Calculated properties

HISS gives V_O in a-InGaZnO$_{4}$ (cooling rate 3 K/ps) (Δμ = 0 relative to ½O$_{2}$, E$_{F}$ = CBM, sample 2 with 168 atoms) (remark: a learned potential made the glass; not checked against measurements; corrected for the glass's own relaxation) a sum of the lowest formation energy and the long-range migration barrier, charge +2 of 5.03 eV.

HSE06 predicts that interstitial H in amorphous In-Ga-Zn oxide (In:Ga:Zn = 1:2:1) (171-atom sample no. 6, Fermi level at the conduction band minimum, against ½H2) (remark: a learned potential made the glass; the activation energy is too high, to judge by measurements) has a sum of the lowest formation energy and the long-range migration barrier, charge +1 of 0.51 eV.

HSE06 (relaxed in HSE06) predicts that oxygen vacancy in amorphous indium–gallium–zinc oxide (In:Ga:Zn atomic ratio 2:1:3) (Δμ = 0 relative to ½O$_{2}$, E$_{F}$ = CBM, sample 3 with 162 atoms) (remark: a learned potential made the glass; not checked against measurements; a lower path may be missing) has a sum of the lowest formation energy and the long-range migration barrier, charge +2 of 2.90 eV.

HSE06 (relaxed in HSE06) gives V_O defect in amorphous In-Zn oxide, In/Zn = 1/5 (Δμ = 0 relative to ½O$_{2}$, E$_{F}$ = CBM, sample 6 with 150 atoms) (remark: a learned potential made the glass; not checked against measurements) a sum of the lowest formation energy and the long-range migration barrier, charge +2 of 3.11 eV.